DFT results

r2SCAN gives InZn3AgS5 (P1) a calculated smallest direct gap of 1.74 eV. r2SCAN with HSE06 band edges predicts that O vacancy in sillimanite (Al2SiO5) (Pnma) (site 4c at 0.0 0.25 0.52) (remark: further charges may be stable) has a (+2/0) thermodynamic transition level above the valence band edge of 3.73 eV and a (+2/0) thermodynamic transition level below the conduction band edge of 3.34 eV. r2SCAN gives the (1 1 0) face of C15 Fe2Hf (Fd-3m) (top layer a half layer of Fe, then HfFe) a vacuum work function of 3.88 eV. r2SCAN with HSE06 band edges predicts that interstitial F in YSeF (P21/m) (in the growth that favours it most) (remark: further charges may be stable) has a defect formation energy at mid-gap of 1.22 eV. r2SCAN+U predicts that the (10-10) surface of Mg2Mo3O8 (P63mc) (ending in 2 O over Mg2O2) has a surface formation energy of 1.93 J/m². r2SCAN gives Sn2MgO3 (Pnma) an E above hull of 101 meV atom⁻¹, an E_coh per atom of 4.62 eV per atom, a mass per unit volume of 5.47 g/cc and a heat of formation with spin-orbit effects included of -1.823 eV per atom. r2SCAN+U gives CrMnCuO4 (Imma) a Cu local moment of -0.34 μB, a Mn local moment of 3.17 μB and a Cr local moment of 2.44 μB. r2SCAN predicts that the (1 0 -3) face of AlCu (P2_1/m) (top layer AlCu, then AlCu) has a surface formation energy of 1.54 J/m². r2SCAN predicts that the (10-10) face of D019 SnFe3 (P6_3/mmc) (top layer Sn, then Fe) has a μ_loc (topmost Fe atoms) of 2.88 μB. HSE06 predicts that the (1 0 1) face of orthorhombic lithium vanadyl phosphate (top layer O, then a half layer of Li and VO2, from the bulk band edges) has an E_vac − E_VBM of 7.09 eV. r2SCAN+U predicts that the (0 1 0) face of K2FeSO4F3 (Pbcn) (top layer 2 O, then S, 2 O, 2 K, F and 2 F) has a position of filled surface states above the valence band edge of 0.67 eV, a bulk CBM minus lowest unoccupied surface-state energy of 0.12 eV and an azimuthally averaged tensile surface stress of -0.3 N/m. r2SCAN+rVV10 with HSE06 band edges predicts that an interstitial Zn atom (Zn_i) in InAs (indium arsenide) (at the chemical potential limit most favorable to the defect) has a defect formation energy at mid-gap of 0.81 eV. RPA+ on r2SCAN's orbitals predicts that diffusion of Si-site S via Si vacancies in SiC (silicon carbide) (4H, charge state +1, unpaired electrons: 1) (remark: r2SCAN's gap at that k-point is only 0.27 eV in one structure, and the RPA is unsure at small gaps; The program warned of lost_moment; this method missed its lab check) has an Em in the (0 0 1) plane of 6.15 eV. r2SCAN on a learned potential's paths gives Gd vacancy migration in AgGdSi (P-62m) (path: the easiest) a barrier height for migration of 2.03 eV. r2SCAN with HSE06 band edges gives F substituting for O (F_O) in Lu4Ba3O9 (R3) (9b site (0.0, 0.54, 0.58)) an unpaired-electron count n_unp at a net charge of +1 of 0.00 and an unpaired-electron count n_unp at a net charge of 0 of 1. r2SCAN with HSE06 band edges gives antisite Lu on the Sn sublattice (Lu_Sn) in pyrochlore lutetium stannate (remark: further charges may be stable) an unpaired-electron count n_unp at a net charge of 0 of 1 and an unpaired-electron count n_unp at a net charge of -1 of 0.00.